According to PET-OMat-S (machine-learned potential), ScGaN2 (P3m1) has a formation energy of -1.05 eV per atom.